First-principles data

According to harmonic transition-state theory on r2SCAN+rVV10//rev-vdW-DF2, the reaction Ir(MeCp)(cod)* → Ir(cyclo[CCH2CH2CHCHCH2CH2CH])(MeCp)* + H* on Ir(111) precovered with 3.7 N per nm² (1.61 nm² cell, cod: 1,5-cyclooctadiene) (remark: the same calculation in rev-vdW-DF2 missed its lab check on clean surfaces' barriers; any barrier to entering the layer is left out) has a common logarithm of the reaction probability per surface collision from the gas phase at 300 °C, layer blocking not included of 0.0.
At the BEEF-vdW on rev-vdW-DF2 geometries level, an ordered monolayer of the alkyne C8H6 (R-C≡CH → RCC* + ½ H2, R = phenyl) on clean Rh(111) (coverage 4.02 molecules nm⁻², 2 per surface cell) (remark: not checked against measurements) shows an energy of reaction per attached molecule starting from the unfunctionalised substrate and the gas (negative if downhill) of -1.81 eV and a bare-surface work function Φ0 of 5.36 eV.